Compound	Space group	System	Functional	Remark	Result
solution-phase reaction H₂O₂ + SiF(OH)(GeH₃)₂ → H₂O + SiF(OH)(GeH₃)(OGeH₃) (solvent: water)	-	1 M undissociated species in pure water, implicit solvent only	ωB97M-V/C-PCM//B3LYP-D4	checked against only a few measurements	Gibbs free energy of reaction at 25 °C -471.9 kJ/mol
4H-silicon carbide	#186	complex formed by a P substitutional on C and a Mg substitutional on Si, 4H polytype, charge -1, C3v symmetry, atom: the defect's Mg, with 4 C and 1 P as neighbours	r2SCAN	-	ω_E (stiffest axis, all other atoms clamped) 446 cm^-1; Einstein-oscillator wavenumber ν̃_E for one atom vibrating along its second-stiffest axis in an otherwise rigid lattice 445 cm^-1; ν̃_E (softest axis, all other atoms fixed) 392 cm^-1
SiO₂(101) (α-cristobalite, 4.9 single silanols/nm²)	-	band of the Si-O stretch of OH bonded to Si (mixed with the motion of the slab's own bonds; bend of OH bonded to Si; the lower in wavenumber of 2 such; 2 modes per cell) at the reacting site after the step Mg-O-H* + HfCl4 → Mg-O-HfCl3* + HCl (earlier: MgCp2 binds at O-H and loses Cp as CpH, then H2O replaces the grafted group's Cp with OH, releasing CpH), simulation cell of 1.6 nm²	r²SCAN+rVV10	such values missed their lab check in r2SCAN+rVV10; the product may have lower forms	ω_harm (lowest mode of the band) 926 cm^-1; ω_harm (highest mode of the band) 932 cm^-1
(0001) surface of β-Si₃N₄ bearing 6.0 NH₂ and 6.0 NH per square nanometer	-	band of the rock of CH3 bonded to Si (the higher in wavenumber of 2 such; 2 modes per cell) at the reacting site after the step N-H* + SiMe3(NMe2) → N-SiMe2(NMe2)* + CH4, simulation cell of 1.5 nm²	r²SCAN+rVV10	not checked against measurements; the product may have lower forms	surface-normal component of the infrared intensity per cell 13 km/mol